First-principles data

crystal; space group; system; functional; result
Au₄Ta; I4/mmm; -; rev-vdW-DF2; density of states within about 0.4 eV of the Fermi energy 0.458 states/eV per atom
As₆BiGa₆In₂P; Pm; -; r²SCAN; "density of states within about 0.4 eV of the Fermi energy 0.049 states/eV per atom; mixing energy relative to InGa₃As₃P and InGa₃As₃Bi in the R3m structure 11.87 meV/atom"
SrCoGe2; R-3m; neutral Sr vacancy, 32-atom cell; GGA-PBEsol; "density of states within about 0.4 eV of the Fermi energy 0.737 states/eV per atom; spin polarization P close to the Fermi level -11.00 %; maximum site-projected spin moment 0.564 Bohr magnetons"
ordered Fe₂Ga₀.₅Al₂.₅; P4/mmm; -; GAM; "density of states within about 0.4 eV of the Fermi energy 0.843 states/eV per atom; spin polarization P close to the Fermi level -34.95 %; maximum site-projected spin moment 1.799 Bohr magnetons"
Ba₄La₃Te₈Y; R3̄m; -; r2SCAN+rVV10; density of states within about 0.4 eV of the Fermi energy 0.501 states/eV per atom
As₄Cu₃PtSr₂; P4̄m2; Pb_As (site 2 of 3), x_Pb = 12.5%; HSE12s; density of states within about 0.4 eV of the Fermi energy 0.281 states/eV per atom
Al₈NiZr₂; P4/mmm; V_Al (q = 0) (site 3 of 3), 44-atom supercell; r²SCAN; density of states within about 0.4 eV of the Fermi energy 0.346 states/eV per atom
C₄Hf₂NbV; P1̄; -; GGA-PBEsol; density of states within about 0.4 eV of the Fermi energy 0.374 states/eV per atom
Hf6PtIn2; P-62m; neutral B interstitial, 27-atom cell; HISS; density of states within about 0.4 eV of the Fermi energy 0.537 states/eV per atom
NbPt6In; P4/mmm; neutral C interstitial, 32-atom cell; r2SCAN+SOC; density of states within about 0.4 eV of the Fermi energy 0.566 states/eV per atom
D022 tantalum trialuminide; -; -; WC; density of states within about 0.4 eV of the Fermi energy 0.191 states/eV per atom
GaIr₂Ta; P4/mmm; V_Ta (q = 0), 32-atom supercell; HSE; density of states within about 0.4 eV of the Fermi energy 0.319 states/eV per atom